Calculations on HfAu2 in I4/mmm, tetragonal with HSE yield a lowest zone-center optical phonon frequency (negative if imaginary) of 94.88 cm⁻¹.